Crystal  Case  Theory  Remark  C–F bond length [Å]  Shortest C–C bond [Å]  Upper end of the C–C bond-length range [Å]  z − z(top heavy atom of the adsorbate-free surface) [Å]
distorted cubic TaN(100) without adsorbates  C atom (bonded to F and 2 C) of intact adsorbed hexafluorobutadiene, surface coverage 0.65 nm⁻²  r²SCAN+rVV10  the thin slab distorts; the surface is metastable, as it has a lower form; at best metastable, as a reacted form is lower  1.34  1.37  1.51  2.0